First-principles data

Within r²SCAN, a Cl<sub>i</sub> center in iridium monosilicide (IrSi) (space group Pnma, #62) (another low-energy configuration, Cl with 2 Si and 3 Ir neighbors and 0.74 Å from the closest Si site of the perfect crystal, host Si pushed off-site) is found to have a lowest of the three local vibrational mode energies of Cl (host atoms fixed) of 26 meV, an energy quantum of the second-highest of the three localised chlorine vibrations with the host held fixed of 36 meV and a highest Cl vibrational frequency ħω in the rigid-lattice approximation of 52 meV.